DFT results

## tetragonal Ca₂TiVO₆ (space group No. 123), cell parameters taken from Sr₂TiVO₆
LDA+U results
mean density of states in a window of roughly ±0.2 eV centred on EF: 0.170 states/eV per atom
spin polarisation of the electronic states near the Fermi level: 100 %
maximum local spin moment: 1.045 Bohr magnetons